Simulation summary

| crystal | symmetry | system | functional | work function Φ [eV] |
|---|---|---|---|---|
| BiSnAu2(100) surface | Pmmn, orthorhombic | 8.8 Å film | r²SCAN | 4.36 |
| Zn2RhBa(11-20) surface | R3m, rhombohedral | 4.4 Å film | HSE | 2.73 |
| Mo3W2 | - | film with its surfaces parallel to the (110) planes, about 9 Å thick, with Nb for the outermost Mo | r²SCAN | 4.69 |
| Ni2Co3Fe2 | - | film with its surfaces parallel to the (100) planes, about 8 Å thick (on the ordered crystal's own axes), with Ru for the outermost Fe | LDA | 4.72 |